{"formula": "ZnIn4Ga5", "sg": "P1", "xc": "BEEF-vdW", "N(E) within ~0.4 eV of EF [states/eV per atom]": 0.397}
{"formula": "InGaAsSb", "sg": "P4mm", "case": "Se substituting for As (SeAs), 1 in every 8 substituted", "xc": "DFT-r2SCAN", "N(E) within ~0.4 eV of EF [states/eV per atom]": 0.341}
{"formula": "ZrTi5C6", "sg": "C2/m", "xc": "r2SCAN-L", "N(E) within ~0.4 eV of EF [states/eV per atom]": 0.153}
{"formula": "Mg2RhGa", "sg": "P6_3/mmc", "case": "Pb substituting for Ga (PbGa), 1 in every 8 substituted", "xc": "optB88-vdW", "N(E) within ~0.4 eV of EF [states/eV per atom]": 0.505}
{"formula": "HfTi3Au4", "sg": "Fmm2", "xc": "DFT-PBEsol", "N(E) within ~0.4 eV of EF [states/eV per atom]": 0.956, "spin polarization ratio near the Fermi energy [%]": 15.17, "Voigt–Reuss–Hill shear modulus [GPa]": 50.02, "Young's modulus E in the Hill approximation [GPa]": 134.6, "Γ-point frequency of the computational cell's topmost phonon branch [cm^-1]": 219.5, "largest on-site spin moment [μ_B]": 0.761}
{"formula": "Ca2MnNi4As3", "sg": "P-4m2", "xc": "r2SCAN+rVV10", "remark": "not the ground state", "N(E) within ~0.4 eV of EF [states/eV per atom]": 0.597, "spin polarization ratio near the Fermi energy [%]": 2.00, "largest on-site spin moment [μ_B]": 3.861}
{"formula": "La3InGa", "sg": "Fmmm", "xc": "DFT-HSE06", "N(E) within ~0.4 eV of EF [states/eV per atom]": 0.663}
{"formula": "Y5Ni2Te", "sg": "Fmmm", "case": "Se substituting for Te (SeTe), 1 in every 4 substituted", "xc": "vdW-DF-cx", "N(E) within ~0.4 eV of EF [states/eV per atom]": 0.993}
{"formula": "ZrTiSn", "sg": "P4/nmm", "case": "Ta substituting for Zr, 1 in 8", "xc": "DFT-r2SCAN", "N(E) within ~0.4 eV of EF [states/eV per atom]": 0.860}
{"formula": "PdAu7", "sg": "Fm-3m", "case": "neutral Pd self-interstitial (Pd_i), 32-atom supercell", "xc": "DFT-r2SCAN", "N(E) within ~0.4 eV of EF [states/eV per atom]": 0.288}
{"formula": "AuAgSn4", "sg": "C2/m", "case": "Ga substituting for Sn (GaSn), 1 in every 16 substituted", "xc": "r2SCAN+rVV10", "N(E) within ~0.4 eV of EF [states/eV per atom]": 0.382}
{"formula": "AuCu2GaTe4", "sg": "I-42m", "case": "Zn substituting for Ga, 1 in 4", "xc": "DFT-PBEsol", "N(E) within ~0.4 eV of EF [states/eV per atom]": 0.538}
{"formula": "Ru4Ir", "sg": "P-6m2", "case": "Co substituting for Ru (CoRu) (site 4 of 5), x_Co = 12.5%", "xc": "DFT-r2SCAN", "N(E) within ~0.4 eV of EF [states/eV per atom]": 0.860, "spin polarization ratio near the Fermi energy [%]": -1.88, "total spin magnetic moment of the cell [μ_B]": 1.659, "largest on-site spin moment [μ_B]": 1.759}
{"formula": "Ti4Ir4SiGe3", "sg": "Pm", "xc": "r2SCAN+D3(BJ)", "N(E) within ~0.4 eV of EF [states/eV per atom]": 0.630}
{"formula": "La2Cu2GeSn", "sg": "P-6m2", "case": "Sb substituting for Ge (SbGe), 1 in every 4 substituted", "xc": "r2SCAN+SOC", "N(E) within ~0.4 eV of EF [states/eV per atom]": 0.553}
{"formula": "HfTiAsP", "sg": "P6_3mc", "xc": "DFT-r2SCAN", "N(E) within ~0.4 eV of EF [states/eV per atom]": 0.341}
{"formula": "RuCuCo2Al4", "sg": "I4/mmm", "case": "neutral Cu-on-Ru antisite, 32-atom cell", "xc": "DFT (LDA)", "N(E) within ~0.4 eV of EF [states/eV per atom]": 0.427}
{"formula": "Mg3YZn3", "sg": "P6_3/m", "case": "neutral Y vacancy (VY), 28-atom supercell", "xc": "DFT-r2SCAN", "N(E) within ~0.4 eV of EF [states/eV per atom]": 0.426}
{"formula": "PtCu6", "sg": "R-3", "case": "neutral O interstitial (O_i), 28-atom supercell", "xc": "HSE12s", "N(E) within ~0.4 eV of EF [states/eV per atom]": 0.200}
{"formula": "Ti3FeIr2", "sg": "P4/mmm", "xc": "DFT (LDA)", "N(E) within ~0.4 eV of EF [states/eV per atom]": 0.855}
{"formula": "Hf2CN", "sg": "R3m", "xc": "r2SCAN+SOC", "N(E) within ~0.4 eV of EF [states/eV per atom]": 0.310}
{"formula": "HoPdBi", "sg": "F-43m", "case": "neutral Pd vacancy, 24-atom cell", "xc": "DFT-PBEsol", "N(E) within ~0.4 eV of EF [states/eV per atom]": 1.982, "spin polarization ratio near the Fermi energy [%]": -80.14, "total spin magnetic moment of the cell [μ_B]": 29.75, "largest on-site spin moment [μ_B]": 3.632}
{"formula": "U3Fe2Si7", "sg": "P2/m", "case": "Nb substituting for U (NbU) (next to 2 Fe and 12 Si), 1 in every 6 substituted", "xc": "DFT-PBEsol", "N(E) within ~0.4 eV of EF [states/eV per atom]": 1.264, "spin polarization ratio near the Fermi energy [%]": 42.24, "total spin magnetic moment of the cell [μ_B]": 6.248, "largest on-site spin moment [μ_B]": 1.400}
{"formula": "Zr3Se2", "sg": "I4/mmm", "case": "C substituting for Se (CSe), x_C = 3.85%", "xc": "DFT-r2SCAN", "N(E) within ~0.4 eV of EF [states/eV per atom]": 0.463}